rev-vdW-DF2 predicts that Ir in place of one Mo atom in the top plane of the Mo(110) surface has an Ir height above the topmost atoms of the clean surface of -0.09 Å, an Ir off-centering distance of 0.09 Å, a distance from the iridium atom to its nearest molybdenum neighbor of 2.63 Å, a QTAIM charge of Ir of -1.13 e and a Δr_max (host atoms) of 0.06 Å.